First-principles data

At the transition-state theory on ωB97M-V//r2SCAN+rVV10 level, the reaction Mo(CO)6 → Mo(CO)5* + CO at a full inhibitor layer of methanesulfonic acid (bound by MeSO3H + OH* → CH3SO3* + H2O; 3.4 per nm²), less one molecule per cell, on amorphous SiO₂ surface bearing 4.1 OH groups per nm² (in-plane cell area 1.45 nm², pressure of the gas 10 Pa) (remark: not checked against measurements; one patch of a glass that a learned potential made; the slab has a lower form; with estimated vibrations) shows a log10 of the site-normalised net rate (s⁻¹) at 150 °C, parallel reactions not considered of -5.4, a log10 of the site-normalised net rate (s⁻¹) at 250 °C, parallel reactions not considered of -4.2 and a log10 of the site-normalised net rate (s⁻¹) at 350 °C, parallel reactions not considered of -3.5.